We ran HISS+SOC on rhombohedral Y6WO12 (R-3, No. 148) ((11-20)-plane biaxial strain: +1.5%) and found that its calculated band-gap energy is 5.18 eV.